Simulation summary

Q: What does RPBE give for the (001) surface of TiCo2B4 (Immm)?
A: The RPBE adsorption energy of O is 0.05 eV.

Task: estimate the r2SCAN result for Hg3Al2Se6 (C2).
Answer: mass per unit volume 6.31 g/cm3, formation energy with respect to competing phases 13 meV/atom and E_coh 2.77 eV atom⁻¹

Q: What does r2SCAN give for Ba₂Ca₂Al₁₅(01-12) (R-3m)?
A: The surface energy is 0.55 J/m^2.

Task: estimate the HSE06 result for Sb₂AsSe₂ (C2/m).
Answer: calculated band gap Eg 0.47 eV